Computed values

According to r2SCAN+U, Cl6 Cs1 K2 Np1 [P2₁/c, #14] has a VBM-referenced center of mass of the occupied Np 5f partial DOS of -0.26 eV, a 3p-projected electron count per Cl site in the occupied bands of 5.6 and a VBM-referenced center of mass of the occupied Cl 3p partial DOS of -3.07 eV.
According to r2SCAN shifted to the HSE06 gap, Cs2Ca3F8 [C2/m] has a direct absorption onset at α = 1 μm⁻¹ of 8.26 eV, a theoretical optical absorption onset relative to Eg of 0.20 eV, a direct absorption onset at α = 10 μm⁻¹ of 9.84 eV, a direct-transition absorption coefficient α(589 nm) of 0.00 per μm and an ideal PCE at 0.5 μm absorber thickness (direct transitions only) of 0.0 %.
According to r²SCAN, Ga2 Ir1 La1 Ni1 [I4̄m2, #119] has an average Bader charge of La of 1.56 e, an average Bader charge of Ni of -0.29 e, an average Bader charge of Ir of -1.22 e and an average Bader charge of Ga of -0.02 e.
According to r2SCAN+rVV10, Ge1 Lu1 Rb1 S3 [P2₁/m, #11] has an electron band mass of 0.51 mₑ.
According to r²SCAN, Rb2Tl2PtO6 [C2/m] has an energy separation between the two highest valence bands of 0.02 eV.
At the r2SCAN shifted to the HSE06 gap level, C3 N6 Sr1 Th1 [R3, #146] shows a real part of the refractive index at 589 nm with the electric field perpendicular to c of 1.69 and a refractive index at 589 nm for light polarized along c of 2.22.
At the r2SCAN+U level, Ag1 F6 Fe1 Ni1 [P3̄1c, #163] shows a magnetic moment of 0.0 μB/atom.
At the r²SCAN level, Rh5 V1 [Cmmm, #65] shows a bare intraband plasma frequency ħω_p of 5.59 eV, a smallest principal value of unscreened ħω_p of 4.71 eV, an energy of the lowest-lying plasmon of 9.28 eV, a plasmonic quality factor −ε1/ε2 at 633 nm of 0.60, a percentage of solar radiation absorbed by an opaque slab of 22 % and a fraction of daylight transmitted by a 10-nm-thick film of 7 %.
At the HSE level, BaReN3 [C2/c] shows a theoretical Eg (direct) of 2.92 eV, a bandgap calculated with spin–orbit coupling (SOC) of 2.74 eV and a theoretical direct gap Eg,dir with spin-orbit coupling included of 2.87 eV.
At the r2SCAN+SOC level, Ac1 Cs3 S8 V2 [P3̄m1, #164] shows a VB spin splitting of 0.00 meV, a spin-splitting parameter α of the valence band of 0.00 eV Å, a spin splitting ΔCB of 0.00 meV and a spin-splitting coefficient α for conduction electrons of 0.00 eV Å.
At the r2SCAN+SOC level, Br8 Mg3 V1 [R3̄m, #166] shows a magnetocrystalline anisotropy coefficient of 0.010 MJ/m³ and a magnetic anisotropy energy (MAE) of 0.020 meV per magnetic atom.
According to r2SCAN shifted to the HSE06 gap, Cr3RhS6 [R-3] has a refractive index n (λ → ∞) of 3.75, a clamped-ion dielectric permittivity ε(∞) of 14.1, an optical constant n at 589 nm of 3.61, a birefringence Δn at long wavelengths of 0.246, a 589 nm birefringence of 0.008 and a direct absorption onset at α = 1 μm⁻¹ of 1.18 eV.